DFT results

O1 V1 Zr3 (space group Cmcm, No. 63), spins ferromagnetic
functional: hybrid DFT (HSE06)
largest on-site spin moment: 2.275 Bohr magnetons

cubic perovskite BaVO3
functional: WC
remark: doubtful
largest on-site spin moment: 0.011 Bohr magnetons

Cl6 In1 Mg1 Ti1 (space group P312, No. 149), on the lattice of InCdTiCl6
functional: vdW-DF-C09
largest on-site spin moment: 0.904 Bohr magnetons

CsScMnI6 (space group P312)
functional: DFT (LDA)
largest on-site spin moment: 4.516 Bohr magnetons